DFT results

| compound | system | functional | remark | log10(net TOF / s⁻¹) at 150 °C, without competing reactions | log10(net TOF / s⁻¹) at 250 °C, without competing reactions | log10(net TOF / s⁻¹) at 350 °C, without competing reactions |
|---|---|---|---|---|---|---|
| amorphous HfO₂ with 6.7×10¹⁴ OH/cm² | reaction Ru(tmm)(CO)3 → Ru(tmm)(CO)2* + CO (Ru(tmm)(CO)3 = tricarbonyl(trimethylenemethane)ruthenium) at a full inhibitor layer of aniline (bound by aniline + OH* → C6H6N* + H2O; 4.2 per nm²), supercell area 1.19 nm², p_gas = 10 Pa | transition-state theory on rev-vdW-DF2//r²SCAN+rVV10 | not checked against measurements; a surface atom is drawn up, over an unknown barrier; from a constrained structure, not a true saddle; one patch of a glass that a learned potential made; the final products' energy is unknown; with estimated vibrations | -38.4 | -31.1 | -26.2 |